Compound  Theory  Remark  Standard deviation over sites of the filled Kohn-Sham defect level (charge -1, as a hydroxyl beside two trapped electrons) [eV]
H_i defect in amorphous In-Ga-Mg oxide, cation ratio In:Ga:Mg = 1:1:1  DD-PBE0  a learned potential made the glass; not checked against measurements; leaves out levels buried in the valence band; some of its traps are shallow in r2SCAN, and may ionise in a larger cell  0.50